[r2SCAN] GeNi7 (Fm-3m), +1.2% biaxial strain in the (001) plane: ρ = 9.192 g/cm^3, average nearest-neighbor distance = 2.480 Å, distance from germanium to the closest atom in its first coordination shell = 2.480 Å, maximum distance from Ge to its first-shell neighbors = 2.512 Å, (001) out-of-plane strain = -1.375 %
[PBEsol] FrAu2CuSe2 (C2/m), -1% uniaxial strain along [010] (remark: without LO-TO splitting): highest Γ-point phonon frequency = 305 cm-1
[HSE06] Bi2S3SbSc6 (C2/m), -1.6% uniaxial strain along [010]: average DOS within approximately ±0.4 eV of the Fermi level = 0.379 states/eV per atom, elastic strain energy = 1.917 meV/atom, uniaxial stress (tension positive) = -1.798 GPa
[HSE06] AuBrI3Tl (Cc): computed Eg = 1.0 eV
[HSE12s] Mo4RuW (P4/mmm): computed Eg = 0.0 eV
[r2SCAN] Ge2Ru3Ta (P4/mmm), +1.6% uniaxial strain along [001], other dimensions held: average DOS within approximately ±0.2 eV of the Fermi level = 0.587 states/eV per atom, uniaxial stress (tension positive) = 5.512 GPa
[PBEsol] rock-salt MgSe (Fm-3m), -0.75% uniaxial strain along [111]: elastic strain energy = 0.396 meV/atom, uniaxial stress (tension positive) = -0.796 GPa
[rMS-RPBEl] AlBaInPd (R3m): atomic volume = 28 Å^3/atom
[PET-OMat-S+D3(BJ) (machine-learned potential)] In3N7Sc4 (R3m): elastic constant C44 = 102.9 GPa, Poisson's ratio νH in the Hill approximation = 0.240, polycrystalline longitudinal elastic wave velocity vl = 7.468 km s⁻¹, S-wave velocity of the polycrystalline material = 4.366 km s⁻¹, θD^el = 632.3 K
[SevenNet-0 (machine-learned potential)] Cd3SeTe3Zn (R3m): elastic constant C44 = 9.69 GPa, Poisson's ratio νH in the Hill approximation = 0.375, polycrystalline longitudinal elastic wave velocity vl = 2.927 km s⁻¹, S-wave velocity of the polycrystalline material = 1.307 km s⁻¹, θD^el = 136.8 K
[PBEsol] Al2InP3 (P6_322), -3.6% biaxial strain in the (10-10) plane: computed Eg = 0.0 eV
[WC] Cd2HgZnTe4 (Cm): hole effective mass (harmonic mean over directions) = 0.091 m_0